| compound | functional | remark | work function Φ of the detached electrode [eV] | work of separation with slabs frozen at the interface geometry [J/m^2] |
|---|---|---|---|---|
| crystalline Mo3Re on top of HfSiO4, with 2 O/nm² at the interface | r²SCAN | a learned potential made the glass | 4.645 | 2.315 |
| crystalline Hf3Pd on amorphous ZrO2 | r²SCAN | a learned potential made the glass | 3.729 | 4.615 |